Calculated properties

When Ca on Ga's site next to Mn on Ga's site in wurtzite GaN (P63mc) (charge +1, spin 1, about Cs symmetry, nucleus: Mn with 4 N at 1.73 to 1.83 Å, part of the defect and with the most spin) is calculated with DFT-HSE06 (remark: transition-metal guests' couplings missed their lab check; the orbital term is left out, and may be large), the isotropic part of the manganese-55 hyperfine interaction is -71.0 MHz and the A_aniso(⁵⁵Mn) (A∥ = A_iso + 2A_aniso) is 14.9 MHz.